Formula & Symmetry & System & Functional & Remark & Result \\
\hline
monoclinic HfO2 & P21/c & Na substituting for Hf, charge -2, spin 1/2, about C1 symmetry, nucleus: Hf with 7 O at 2.05 to 2.23 Å, 3.16 Å from the atom with the most spin & HSE06 & this charge is never the stable one & local spin population from Voronoi analysis -0.003 electrons; d-orbital spin population in the atom's PAW sphere -0.002 electrons \\
polar o-Hf0.5Zr0.5O2 co-doped on the cation sublattice with Ca (6.25%) and W (6.25%) & - & stress-free, one quasi-random Hf14Zr14Ca2W2O64 cell & r2SCAN & not checked against measurements & cell length a 5.271 angstrom; lattice parameter b 5.060 angstrom; lattice parameter c 5.089 angstrom \\
polar Pca2₁ phase of Hf0.5Zr0.5O2 with 6.25 cat.% Ti & - & (111) film at 0% biaxial strain, one quasi-random Hf15Zr15Ti2O64 cell, uniform polarization reversal with the polar and spacer layers swapping roles & r2SCAN+rVV10 & this method missed its lab check; another path to the same state is lower; real films switch at far lower fields & theoretical intrinsic coercivity from the steepest slope of the polarization-reversal path, forward 11.5 MV/cm; Ec (intrinsic, max. path slope, backward) 11.4 MV/cm \\
bare Ru(0001) slab & - & reaction MoCl5 → MoCl5* (between the inhibitors) at a full inhibitor layer of ethanol (bound by EtOH → C2H5O* + ½ H2; 5.7 per nm²), 1.57 nm² cell & optB88-vdW//r2SCAN+rVV10 & not checked against measurements; the inhibitors move aside, over an unknown barrier & reaction energy before product desorption, relative to the separated reactants -2.29 eV \\
O-deficient site (V_O) with added N close to the a-HfO2/a-InGaZn4O7 interface & - & 0.2 Å into the amorphous HfO2 from interface 1 & HSE06 & one site in one model; a metastable level; the glass itself may hold the carrier; this method missed its lab check & defect level (0/-1) above EV of a-InGaZn4O7 1.90 eV \\
Zn + Zn system (two neutral atoms in free space) & - & lowest electronic state found, relative to the separate atoms & scalar-relativistic PBE0 & not checked against measurements & interaction energy at a separation of 0.25 Å 9301.4 eV; interaction energy at a separation of 0.3 Å 6074.9 eV; interaction energy at a separation of 0.35 Å 4105.6 eV; interaction energy at a separation of 0.4 Å 2762.1 eV; interaction energy at a separation of 0.45 Å 1919.7 eV; interaction energy at a separation of 0.5 Å 1381.0 eV \\
the Σ29 (423)[11-2] symmetric tilt grain boundary in bcc Mo & - & - & RPBE & not checked against measurements & ideal work of separation 3.88 J/m2 \\
one Sb atom on a perfect, vacancy-free 1T-TiS2 ML sheet (freestanding) & - & - & r2SCAN+rVV10 & not checked against measurements; assumes that the spin changes freely & trans-sheet penetration energy barrier measured from the as-landed position 3.29 eV \\
reaction Hhfac* → hfac* + H* on Rh(111) & - & Hhfac: hexafluoroacetylacetone (enol), hfac: hexafluoroacetylacetonate & rev-vdW-DF2 & not checked against measurements & surface reaction energy ΔE, each adsorbate in its own cell -0.07 eV \\
Co at the Mo(110)/α-quartz SiO2(0001) coincidence interface with O-terminated SiO2 & - & substituting for Mo 0.8 Å from the interface plane, one solute atom per 1.19 nm², matched at 17:6 surface cells, rotated by 4.7°, SiO2 strained by -0.9% and -4.3% & r2SCAN & not checked against measurements; an idealized interface, with no sites tried inside the SiO2; the partner has distorted & segregation energy relative to a substitutional site in bulk Mo (negative = favorable segregation) -0.54 eV \\
conversion of H2O2 and SiF3(SiH2OH) to H2O and SiF3(OSiH2OH) in an aqueous medium & - & undissociated molecules at 1 mol/L in pure water, no explicit solvent & r2SCAN-D4/SMD//B3LYP-D4 & checked against only a few measurements & Gibbs free energy of reaction at 25 °C -565.0 kJ/mol \\
LaSi2 & I41/amd & Cl substituting for Si in an off-center position & PBEsol + defect scattering theory & not checked against measurements & Δρ0,avg/c in the dilute limit 26.0 μΩ cm per at.% \\